{"formula": "La4AgSiN", "sg": "Cmcm", "xc": "DFT (r2SCAN)", "remark": "metallic, and in good metals electrons carry most of the heat", "Pugh ratio (K/G)": 2.52, "longitudinal sound velocity vL [km/s]": 4.01, "speed of sound (transverse waves) [km/s]": 2.05, "mean acoustic wave velocity [km/s]": 2.29, "Debye temperature [K]": 225, "minimum lattice contribution to the thermal conductivity [W/(m K)]": 0.49}
{"formula": "RaBi2O6", "sg": "No. 162", "xc": "DFT (r2SCAN)", "Pugh ratio (K/G)": 2.44, "longitudinal sound velocity vL [km/s]": 3.92, "speed of sound (transverse waves) [km/s]": 2.02, "mean acoustic wave velocity [km/s]": 2.26, "Debye temperature [K]": 256, "minimum lattice contribution to the thermal conductivity [W/(m K)]": 0.64}
{"formula": "V5SiC2", "sg": "No. 140", "xc": "DFT (r2SCAN)", "remark": "metallic, and in good metals electrons carry most of the heat", "Pugh ratio (K/G)": 1.39, "longitudinal sound velocity vL [km/s]": 9.13, "speed of sound (transverse waves) [km/s]": 5.53, "mean acoustic wave velocity [km/s]": 6.11, "Debye temperature [K]": 828, "minimum lattice contribution to the thermal conductivity [W/(m K)]": 2.3}
{"formula": "V2RhPd", "sg": "No. 123", "xc": "DFT (r2SCAN)", "remark": "metallic, and in good metals electrons carry most of the heat", "Pugh ratio (K/G)": 2.00, "longitudinal sound velocity vL [km/s]": 5.90, "speed of sound (transverse waves) [km/s]": 3.23, "mean acoustic wave velocity [km/s]": 3.60, "Debye temperature [K]": 447, "minimum lattice contribution to the thermal conductivity [W/(m K)]": 1.2}